AlGa4InN6 in #156
functional: PET-OMat-S (machine-learned potential)
C44: 84.47 GPa
ν (Hill average): 0.245
empirical-model Hv: 14.97 GPa

Al2GaIn2Sb5 in #160
functional: PET-MAD-S 1.6 (machine-learned potential)
C44: 21.27 GPa

Sc3In2N5 in R-3m
functional: SevenNet-0 (machine-learned potential)
C44: 70.96 GPa
ν (Hill average): 0.298
isotropic aggregate VP: 6.815 km/s
S-wave velocity of the polycrystalline material: 3.655 km/s
elastic-constant Debye temperature TD: 531.0 K

MnNV in #109
functional: PET-OMat-S (machine-learned potential)
C44: 63.17 GPa

CoIrRu in #156
functional: MACE-MPA-0 (machine-learned potential)
C44: 141.5 GPa
ν (Hill average): 0.255
isotropic aggregate VP: 5.895 km/s
S-wave velocity of the polycrystalline material: 3.379 km/s
elastic-constant Debye temperature TD: 472.0 K

InAlO3 in R3c
functional: GGA-PBEsol
C44: 93.66 GPa
ν (Hill average): 0.263
isotropic aggregate VP: 7.165 km/s
S-wave velocity of the polycrystalline material: 4.062 km/s
elastic-constant Debye temperature TD: 619.7 K

Al6CuPt2 in #164
functional: PET-MAD-S 1.6 (machine-learned potential)
C44: 42.45 GPa

C3GeSi3Sn in #156
functional: PET-OMat-S (machine-learned potential)
C44: 78.31 GPa

NiO2Rb2 in #139
functional: SevenNet-0+D3(BJ) (machine-learned potential)
C44: 6.68 GPa
ν (Hill average): 0.306
isotropic aggregate VP: 3.238 km/s
S-wave velocity of the polycrystalline material: 1.711 km/s
elastic-constant Debye temperature TD: 201.7 K

In5P3As2 in I-4m2
functional: SevenNet-0 (machine-learned potential)
C44: 26.81 GPa
ν (Hill average): 0.298
empirical-model Hv: 3.706 GPa
isotropic aggregate VP: 4.157 km/s
S-wave velocity of the polycrystalline material: 2.230 km/s
elastic-constant Debye temperature TD: 245.7 K

S3Sb2Y4 in #187
functional: optB88-vdW
remark: doubtful: differences from other cells or methods may come from unequal k-meshes, smearings or other settings
C44: 36.68 GPa
ν (Hill average): 0.287
isotropic aggregate VP: 4.774 km/s
S-wave velocity of the polycrystalline material: 2.610 km/s
elastic-constant Debye temperature TD: 286.6 K

In2AlAs2Sb in P3m1
functional: PET-MAD-S 1.6+D3(BJ) (machine-learned potential)
C44: 24.23 GPa
ν (Hill average): 0.301
empirical-model Hv: 3.950 GPa

Fe2CoNi2 in I4mm
functional: MEAM (force field)
C44: 85.82 GPa
ν (Hill average): 0.334
isotropic aggregate VP: 5.802 km/s
S-wave velocity of the polycrystalline material: 2.898 km/s
elastic-constant Debye temperature TD: 430.1 K

Hf2S2SeTe in P3m1
functional: rVV10
C44: 9.98 GPa
ν (Hill average): 0.243

HgSSeZn in #156
functional: Stillinger-Weber (force field)
C44: 25.63 GPa
ν (Hill average): 0.323
isotropic aggregate VP: 4.077 km/s
S-wave velocity of the polycrystalline material: 2.083 km/s
elastic-constant Debye temperature TD: 240.9 K

HfO6PbSr2 in #123
functional: GGA-PBEsol
C44: 64.41 GPa
maximum phonon frequency at Γ (simulation cell): 793.5 cm-1

Ge2LaNbO8 in #119
functional: r2SCAN meta-GGA
C44: 49.81 GPa
ν (Hill average): 0.341
isotropic aggregate VP: 6.906 km/s
S-wave velocity of the polycrystalline material: 3.391 km/s
elastic-constant Debye temperature TD: 485.4 K

In2PSb in #166
functional: SevenNet-l3i5 (machine-learned potential)
C44: 27.87 GPa
ν (Hill average): 0.364
isotropic aggregate VP: 3.619 km/s
S-wave velocity of the polycrystalline material: 1.672 km/s
elastic-constant Debye temperature TD: 191.6 K

ZrRuNiSi2 in I-4m2
functional: SevenNet-0 (machine-learned potential)
C44: 42.52 GPa

GaInN2 in P3m1
functional: r2SCAN meta-GGA
C44: 62.80 GPa
ν (Hill average): 0.298
isotropic aggregate VP: 6.292 km/s
S-wave velocity of the polycrystalline material: 3.374 km/s
elastic-constant Debye temperature TD: 471.7 K

CdO6Sn2Zn in #146
functional: GGA-PBE
C44: 20.42 GPa
ν (Hill average): 0.367
isotropic aggregate VP: 5.176 km/s
S-wave velocity of the polycrystalline material: 2.373 km/s
elastic-constant Debye temperature TD: 340.9 K

C2SiTi in #156
functional: PET-OMAD-S+D3(BJ) (machine-learned potential)
C44: 46.97 GPa
ν (Hill average): 0.314
isotropic aggregate VP: 9.004 km/s
S-wave velocity of the polycrystalline material: 4.694 km/s
elastic-constant Debye temperature TD: 695.4 K

MgZn5O6 in P31m
functional: MACE-MPA-0 (machine-learned potential)
C44: 36.16 GPa

MoCoAl10 in R-3
functional: MACE-MPA-0 (machine-learned potential)
C44: 48.96 GPa
ν (Hill average): 0.316

AlAs2Ga2Sb in #119
functional: PET-OMat-S+D3(BJ) (machine-learned potential)
C44: 45.74 GPa

Al3C3In in #187
functional: PET-OMAD-S (machine-learned potential)
C44: 17.37 GPa
ν (Hill average): 0.367

GeSi9 in #160
functional: PET-OMAD-S (machine-learned potential)
C44: 44.42 GPa

AsGa5InP5 in #156
functional: SevenNet-0+D3(BJ) (machine-learned potential)
C44: 22.09 GPa

CdZnO2 in P3m1
functional: SevenNet-l3i5 (machine-learned potential)
C44: 21.30 GPa
ν (Hill average): 0.391
isotropic aggregate VP: 4.926 km/s
S-wave velocity of the polycrystalline material: 2.082 km/s
elastic-constant Debye temperature TD: 286.4 K

AsPSiZn in #160
functional: PET-OMat-S (machine-learned potential)
C44: 36.24 GPa
ν (Hill average): 0.246
isotropic aggregate VP: 5.532 km/s
S-wave velocity of the polycrystalline material: 3.209 km/s
elastic-constant Debye temperature TD: 383.8 K

MgS3Se2Zn4 in #160
functional: PET-OMat-S+D3(BJ) (machine-learned potential)
C44: 21.98 GPa

HfSe6SnZr in #149
functional: PBE+D3(BJ)
remark: doubtful
C44: 9.84 GPa
ν (Hill average): 0.258